Computed values

orthorhombic Bi2CoSbO8 (Cmmm, no. 65) by r2SCAN+U -> Fermi-level DOS projected onto Bi 6s orbitals (per eV per Bi atom) 0.21, Fermi-level DOS projected onto Bi 6p orbitals (per eV per Bi atom) 0.006, Fermi-level DOS projected onto Co 3d orbitals (per eV per Co atom) 0.062, Fermi-level DOS projected onto Sb 5s orbitals (per eV per Sb atom) 0.020, Fermi-level DOS projected onto Sb 5p orbitals (per eV per Sb atom) 0.017, Fermi-level DOS projected onto O 2p orbitals (per eV per O atom) 0.12
cubic ScMgPdAu (F-43m, no. 216) by DFT (r2SCAN) -> Fermi-level DOS projected onto Sc 3d orbitals (per eV per Sc atom) 0.96, Fermi-level DOS projected onto Pd 4d orbitals (per eV per Pd atom) 0.17, Fermi-level DOS projected onto Au 5d orbitals (per eV per Au atom) 0.076
orthorhombic TbNiGe (Pnma, no. 62) by DFT (r2SCAN) -> Fermi-level DOS projected onto Tb 5d orbitals (per eV per Tb atom) 0.52, Fermi-level DOS projected onto Ni 3d orbitals (per eV per Ni atom) 0.67, Fermi-level DOS projected onto Ge 4s orbitals (per eV per Ge atom) 0.021, Fermi-level DOS projected onto Ge 4p orbitals (per eV per Ge atom) 0.45
orthorhombic LaPt5Si3 (Cmcm, no. 63) by DFT (r2SCAN) -> Fermi-level DOS projected onto La 5d orbitals (per eV per La atom) 0.35, Fermi-level DOS projected onto La 4f orbitals (per eV per La atom) 0.067, Fermi-level DOS projected onto Pt 5d orbitals (per eV per Pt atom) 0.22, Fermi-level DOS projected onto Si 3p orbitals (per eV per Si atom) 0.26